First-principles data

La4N2Se2S in C2/m
functional: r2SCAN meta-GGA
hole effective mass at 2° from the normal to the bc plane: 0.40 m_e
hole effective mass at 2° from the c axis: 1.1 m_e
hole eff. mass (b direction): 2.4 m_e